Relaxed structures from a DFT study of the gas-phase insertion SiCl(CH3)3 + SiF2 → CH3Si(CH3)2SiClF2

They can include metastable forms and fragments. Learned potentials proposed many of the starting structures.

A free molecule (3 C, 1 Cl, 2 F, 9 H and 2 Si atoms, singlet), relaxed in ωB97X-D3(BJ):
17
pbc="F F F"
C 1.945 -0.292 0.223
H 2.479 0.294 -0.541
H 2.245 0.084 1.214
H 2.279 -1.34 0.143
Si 0.093 -0.184 -0.011
C -0.417 -0.76 -1.715
H 0.094 -0.183 -2.502
H -1.503 -0.649 -1.862
H -0.161 -1.823 -1.852
C -0.822 -1.123 1.323
H -1.911 -1.016 1.206
H -0.578 -2.197 1.273
H -0.549 -0.759 2.327
Si -0.555 2.04 0.172
F -0.206 2.676 1.593
F 0.141 2.987 -0.908
Cl -2.575 2.245 -0.083
